gaseous TiI⁺, triplet, cation of: titanium monoiodide
functional: r²SCAN-D4//ωB97X-D3(BJ)
remark: the singlet is spin-contaminated, so the true gap is probably about twice this
electronic energy of the singlet relative to the triplet: 0.52 eV

amorphous InGaZnO4 (6.9 OH/nm²), etch step *In + *OH + HCl(g) + H2O(g) → *In-Cl + H2O(g) + H2O(g) (HCl turning OH into H2O, with H2O as the proton's relay, with its Cl going to In), 1.16 nm² cell
functional: r²SCAN+rVV10
remark: one patch of a glass that a learned potential made; the surface is metastable, as it has a lower form
zero-point correction to the co-adsorption energy of both molecules before reaction: 0.16 eV
zero-point correction to the reaction energy (from the separated reactants to the separated products): 0.05 eV

gas-phase reaction MnEt(CO)5 → MnEt(CO)4 + CO
functional: a collision-limit estimate on PBE0-D3(BJ)
remark: not checked against measurements
log10 of an upper bound on the high-pressure rate constant in s⁻¹ (200 °C): 6.2
log10 of an upper bound on the high-pressure rate constant in s⁻¹ (300 °C): 8.1
log10 of an upper bound on the high-pressure rate constant in s⁻¹ (400 °C): 9.5

a-In–Ga–Zn–O with cation ratio In:Ga:Zn = 1:2:1, O atom (bonded to 2 In and 2 Ga at 1.88 to 2.41 Å), defect-free, quenched sample 2
functional: r²SCAN
remark: such values missed their lab check; a learned potential made the glass
quadrupole coupling C_Q of ¹⁷O: 3.46 MHz
field-gradient asymmetry η: 0.66

two-atom system of uncharged B and Sr in free space, lowest electronic state found, spin-unrestricted
functional: scalar-relativistic r²SCAN
net number of unpaired spins (0.125 Å apart): 1
net number of unpaired spins (0.15 Å apart): 1
net number of unpaired spins (0.2 Å apart): 1
net number of unpaired spins (0.25 Å apart): 1
net number of unpaired spins (0.3 Å apart): 1
net number of unpaired spins (0.35 Å apart): 1

tetragonal (P42/nmc) HfO2 with Al on 6.25% of the cation sites and compensating vacancies on 1.56% of the O sites, with the dopants filling adjacent cation planes in turn, normal to the polar phase's c axis, stress-free, Hf30Al2O63 cell
functional: PBEsol
remark: the same calculation in r2SCAN+rVV10 missed its lab check; the tetragonal cell is distorted, and is tetragonal only on average
mean static permittivity (at fixed strain): 28.2
lowest principal static permittivity (at fixed strain): 20.3
middle principal static permittivity (at fixed strain): 31.7
highest principal static permittivity (at fixed strain): 32.6

wurtzite zinc monoxide, nitrogen interstitial, in its lowest form at each charge
functional: r²SCAN
remark: not checked against measurements
lowest principal value of the elastic dipole (positive if it expands the crystal) (charge +1, Fermi level at the valence band top): 12.6 eV
middle principal value of the elastic dipole (positive if it expands the crystal) (charge +1, Fermi level at the valence band top): 13.0 eV
highest principal value of the elastic dipole (positive if it expands the crystal) (charge +1, Fermi level at the valence band top): 15.7 eV

a single Ru adatom at a B step (with a triangular microfacet) of Pt(111)
functional: transition-state theory on PBEsol
remark: the same calculation in r2SCAN+rVV10 missed its lab check on barriers
rate per path of hopping on the terrace (25 °C): 5.8e+08 s⁻¹
rate per path of hopping on the terrace (100 °C): 3.2e+09 s⁻¹
rate per path of hopping on the terrace (250 °C): 2.3e+10 s⁻¹
rate per path of hopping on the terrace (400 °C): 6.7e+10 s⁻¹

Si-C cleavage by HF(aq) in SiF3-CH(SiH3)2 (cluster model for SiC or SiCO), 3 further explicit waters, etchant at 1 mol/L, associative path
functional: PBE0-D3(BJ)/SMD//B3LYP-D4
remark: this method missed its lab check
Gibbs energy of the reactant complex relative to the separated reactants (25 °C): 30.3 kJ/mol
Gibbs energy of the first transition state relative to the separated reactants (Si-F forms and H transfer, 25 °C): 34.8 kJ/mol
Gibbs energy of the intermediate relative to the separated reactants (adduct, 25 °C): 11.2 kJ/mol
Gibbs energy of the second transition state relative to the separated reactants (Si-O forms, Si-C breaks and 2 H transfers, 25 °C): 148.3 kJ/mol
Gibbs energy of the product complex relative to the separated reactants (25 °C): -55.7 kJ/mol

two-atom system of uncharged He and Cs in free space, lowest electronic state found, classical scattering by the repulsive part of the potential, by centre-of-mass energy
functional: scalar-relativistic CCSD(T)
remark: not checked against measurements; a point of its curve is missing
momentum-transfer cross section (at 3000 eV): 0.146 Å²

amorphous SiO2 with 4.1 Si-CH3 per nm², C atom (in a molecule with no bond to the surface; bonded to 3 C and Hf; one of 2 alike) of intact adsorbed Hf(MeCp)2Me(OMe), coverage 0.69 per nm²
functional: r²SCAN+rVV10
remark: one small patch, and a learned potential made the glass
shortest bond length C-C: 1.41 Å
longest bond length C-C: 1.49 Å
bond length C-Hf: 2.55 Å
height above the adsorbate-free surface's top heavy atom: 3.3 Å

AlMe2(OiPr) adsorbed on fluorinated β-Ga2O3(010), with 2.9 terminal F and 8.7 bridging F per nm², coverage 0.73 per nm², intact
functional: r²SCAN+rVV10
remark: the surface is metastable, as it has a lower form; at best metastable, as a reacted form is lower in r2SCAN+rVV10; a bond of the surface opens
shortest bond from adsorbate O to surface Ga: 1.90 Å
shortest bond from adsorbate Al to surface F: 1.79 Å
largest change in Al-O bond length on adsorption: 0.161 Å
largest change in C-O bond length on adsorption: 0.084 Å
largest change in Al-C bond length on adsorption: 0.032 Å

bare m-HfO2(-111) surface, ordered monolayer of the sulfonic acid C4H10O3S (R-SO3H → RSO3* + H*, R = butyl, H* on a surface anion)
functional: BEEF-vdW on rev-vdW-DF2 geometries
remark: not checked against measurements; a small difference, which magnifies errors
reaction energy per added molecule (on going from 2.29 to 4.58 per nm², negative if favourable): -1.2 eV

adlayer of Cp on Si-terminated CoSi2(111), 1.12 nm² cell
functional: optB88-vdW//rev-vdW-DF2
remark: not checked against measurements
mean formation energy per adsorbate (0.9 per nm², against CH4(g) and H2(g)): 5.47 eV
mean formation energy per adsorbate (1.8 per nm², against CH4(g) and H2(g)): 5.53 eV
mean formation energy per adsorbate (2.7 per nm², against CH4(g) and H2(g)): 5.57 eV

gaseous Zr(OMe)4, name: tetramethoxozirconium
functional: ωB97M-V//ωB97X-D3(BJ)
remark: not checked against measurements; the ion is at best metastable
adiabatic electron affinity: -0.54 eV
anion vertical detachment energy: 1.00 eV

hafnium diphosphide [Pnma]
functional: RPBE//rev-vdW-DF2
remark: not checked against measurements
formation energy (from solid Hf and black phosphorus): -0.9 eV per atom

amorphous InZnO_x (In/Zn = 2/1), O atom (bonded to 2 In and 2 Zn; 3.15 Å from the defect) at an O vacancy (charge 0; the missing O was bonded to 2 In and 2 Zn; nearest metals In at 1.7 Å, Zn at 2.2 Å, In at 2.4 Å, Zn at 2.6 Å and Zn at 3.3 Å)
functional: r²SCAN
remark: not checked against measurements; a learned potential made the glass; with the core hole its sign may differ
initial-state O 1s binding-energy shift (relative to its element's mean in the defect-free film): 0.41 eV
initial-state O 1s binding-energy shift (relative to the same atom without the defect): 0.14 eV

the gas-phase ligand exchange Ir(acac)(CO)2 + SiH2Cl2 → IrCl(CO)2 + SiH2ClOC(CH3)(CHC(CH3)(O)), acac: acetylacetonate
functional: ωB97X-D3(BJ)
reaction entropy at 298 K and 1 bar: 37.6 J/(mol K)
zero-point contribution to the reaction enthalpy: -0.7 kJ/mol

germanium interstitial in amorphous Ta36Si14N50, relaxed from the largest voids, mean over sites
functional: PBEsol on r²SCAN geometries
remark: not checked against measurements; a learned potential made the glass; the glass settled further at some sites
solution energy (against bulk Ge): 0.70 eV

polar orthorhombic (Pca21) ZrO2 with Gd on 6.25% of the cation sites and compensating vacancies on 1.56% of the O sites, (111) film at +2% biaxial strain, one quasi-random Zr30Gd2O63 cell, single domain, axis 1 the long one and 3 along the polarization as counted from fluorite
functional: r²SCAN
remark: not checked against measurements
piezoelectric constant e31: -2.14 C/m²
piezoelectric constant e32: -1.98 C/m²
piezoelectric constant e15: -0.19 C/m²
piezoelectric constant e24: 0.92 C/m²

Si-Si bond oxidation by peracetic acid in water (Si cluster model SiH2(OH)-SiH2OH), 3 further explicit waters, etchant at 1 mol/L, an alternative to the lowest path found, one-step oxidation
functional: PBE0-D3(BJ)/SMD//B3LYP-D4
remark: this method missed its lab check
Gibbs energy barrier at 25 °C (largest rise from the reactants or any minimum reached first): 65.1 kJ/mol

AlH2(CH3O)(a) → AlH2(a) + CH3O(a) at the Al-terminated Al3Ta(110) surface
functional: optB88-vdW//rev-vdW-DF2
remark: the same calculation in rev-vdW-DF2 missed its lab check; the top lies below the separated reactants or products
activation barrier from the adsorbed reactant: 0.49 eV
energy of the transition state relative to the gas-phase reactant: -1.97 eV

4H-carborundum, oxygen at the carbon position, 4H polytype, charge 0, on the C site with 4 Si at 1.89 Å, atom: O with 2 Si at 1.68 Å, part of the defect
functional: HSE06 ΔSCF on r²SCAN geometries
remark: such values missed their lab check
core-level O 1s binding-energy shift (relative to O on C's site at charge +2): -2.76 eV

ordered Hf0.5Zr0.5O2 [Pc], hydrogen interstitial next to an oxygen self-interstitial, polar orthorhombic phase, Hf and Zr in alternate (001) planes, charge -1, on the O site with 2 Hf at 2.04 to 2.14 Å and 1 Zr at 2.17 Å, atom: Zr with 8 O at 2.06 to 2.31 Å, 2.2 Å from the defect
functional: PBEsol ΔSCF on r²SCAN geometries
remark: such values missed their lab check, which had only other elements
core-level Zr 3d binding-energy shift (relative to the perfect crystal): -0.30 eV

clean Si(001)-2×1, band of the bend of SiH bonded to C and two Cl (2 modes per cell) at the reacting site after the step SiH2Cl2(g) → SiHCl2* + H* (at the two atoms of one dimer (bare Si and bare C)), 2.4 nm² cell
functional: PBEsol
remark: not checked against measurements; the product may have lower forms
infrared intensity (per cell, field normal to the surface): 34 km/mol

Mo(CO)6/InP(110) adsorption system with a bare substrate, coverage 0.68 per nm², intact
functional: r²SCAN+rVV10
shortest bond from adsorbate O to surface In: 2.71 Å
largest change in Mo-C bond length on adsorption: -0.024 Å

gas-phase reaction MnBr(CO)5 → MnBr(CO)4 + CO
functional: a collision-limit estimate on ωB97M(2)//PBE0-D3(BJ)
remark: not checked against measurements
log10 of an upper bound on the high-pressure rate constant in s⁻¹ (200 °C): 3.4
log10 of an upper bound on the high-pressure rate constant in s⁻¹ (300 °C): 6.0
log10 of an upper bound on the high-pressure rate constant in s⁻¹ (400 °C): 7.9

Ge dangling bond back-bonded to two Ge and one O near the Al2O3/Ge(001) interface, 0.2 Å into the Ge from interface 2, the lower (001) face of Ge against Al2O3
functional: HSE06
remark: one site in one model; a metastable level; this method failed its lab check on Si and SiC
vertical level above valence band of Ge (charge 0 to -1): 0.67 eV
relaxation energy after the vertical transition (charge 0 to -1): 0.51 eV
mass-weighted displacement ΔQ between the charge states (0/-1): 5.1 amu^½ Å

Na on Ta's site in amorphous TaC, mean over sites
functional: RPBE on r²SCAN geometries
remark: not checked against measurements; a learned potential made the glass; some hops differ from the host atom's; sites were chosen for an easy hop of the host's atom
binding energy to a neighbouring Ta vacancy (positive if they attract): 0.33 eV

freestanding 2H-phase MoS2 monolayer with one Mo atom replaced by S under 4% in-plane biaxial tension
functional: HSE06
remark: not checked against measurements
formation energy when neutral (from α-S and bcc Mo): 5.99 eV
formation energy when neutral (Mo-rich): 7.38 eV
formation energy when neutral (S-rich): 3.22 eV

CH3CH on Rh(211)
functional: rev-vdW-DF2
net Bader charge on the adsorbate: -0.14 e
work function change on adsorption (one adsorbate per 1.07 nm²): -0.29 eV
highest harmonic wavenumber of the adsorbate: 2968 cm-1

gas-phase B(CH3)3 + AlCl3 ligand-exchange product complex before dissociation into BCl(CH3)2 and Al(CH3)Cl2, singlet
functional: ωB97X-D3(BJ)
Al-C distance (bond that the reaction forms): 1.94 Å
Al-C Mayer bond order (bond that the reaction forms): 1.11